Crystal  Space group  Functional  Result  measured
AgSbTe  C2/m  r2SCAN+rVV10  mean atomic volume 26.6 Å3/atom  -
RaNi4O8  No. 166  r2SCAN+U  energy above hull (E_hull) 50 meV per atom; theoretical density 5.35 g/cm3; heat of formation with spin-orbit effects included -1.226 eV atom⁻¹  -
Y9Mg4Pt  No. 194  DFT (r2SCAN)  theoretical electronic band gap Eg with SOC included 0.00 eV  -
BiMg2VO6  No. 62  DFT (r2SCAN)  energy above hull (E_hull) 4 meV per atom; atomization energy per atom 5.22 eV atom⁻¹; theoretical density 5.09 g/cm3; heat of formation with spin-orbit effects included -2.439 eV atom⁻¹  BiMg2VO6 (Cmcm): density = 5.093 g/cm³ (single crystal, calculated from X-ray cell, single-crystal X-ray diffraction)